Simulation summary

Q: What does DFT-r2SCAN give for BaZnAsF in #129 (calculated at 300 K)?
A: The lattice thermal conductivity (a) is 4.6 W/(m K), the lattice thermal conductivity (b) is 4.6 W/(m K) and the lattice thermal conductivity (c) is 3.2 W/(m K).

Task: estimate the r2SCAN+U and HSE06 result for K₂Cr₃Cl₂F₆ in #14.
Answer: highest polar longitudinal frequency 568 cm-1

Task: estimate the HSE06 with spin–orbit coupling result for electrons as charge carriers in LaCuSe₂ in #14.
Answer: Seebeck coefficient at 600 K (doping 1e+18 per cm³) -498 μV/K, Seebeck coefficient at 600 K (doping 1e+19 per cm³) -305 μV/K, Seebeck coefficient at 600 K (doping 1e+20 per cm³) -145 μV/K and Seebeck coefficient at 600 K (doping 1e+21 per cm³) -72 μV/K

Task: estimate the DFT-r2SCAN result for ε-NiIn in #191.
Answer: phonon-limited resistivity at 300 K 8.2 μΩ cm

Q: What does r2SCAN with spin–orbit coupling give for electrons as charge carriers in Sr₃Nb₂O₈ in #166?
A: The highest power factor over relaxation time (300 K) is 5.0 ×10¹⁰ W/(m K² s), the highest power factor over relaxation time (600 K) is 12 ×10¹⁰ W/(m K² s) and the highest power factor over relaxation time (900 K) is 20 ×10¹⁰ W/(m K² s).

Q: What does DFT-r2SCAN give for Y₂AgAu₃Al₄ in #115?
A: The resistivity at 300 K (a) is 15 μΩ cm and the resistivity at 300 K (c) is 24 μΩ cm.

Task: estimate the HSE06 with spin–orbit coupling result for electrons in Bi2Te3 in R3m.
Answer: highest power factor over relaxation time (with a coefficient of at least 100 microvolt per K, 900 K) 16 ×10¹⁰ W/(m K² s)

Task: estimate the DFT-r2SCAN result for CaCo₂P₂ in #139.
Answer: rms displacement along one axis at 298 K (Ca) 0.075 Å, rms displacement along one axis at 298 K (Co) 0.067 Å and rms displacement along one axis at 298 K (P) 0.069 Å